DFT results

aqueous conversion of [Pb(NH3)4(H2O)]²⁺ (roughly square pyramidal, singlet) to [Pb(NH3)4]²⁺ (seesaw, singlet), balanced by liquid water | PBE0-D3(BJ)/SMD//B3LYP-D4 with no outer waters (remark: not checked against measurements) | standard Gibbs energy change at 25 °C: -7.2 kJ/mol
trigonal Ta2N (tantalum nitride) in P-3m1, randomly distributed Cl_N substitutional defects, 12.1 per 100 lattice sites, or 36% of the N sites, atoms at rest, averaged over directions | LDA + Kubo-Greenwood on PBEsol geometries (remark: not checked against measurements; the lattice partly rebuilt itself on relaxing; a cell changed shape, which a film might not allow; not fully relaxed) | residual resistivity: 157 μΩ cm | residual resistivity per defect concentration: 13 μΩ cm per % of sites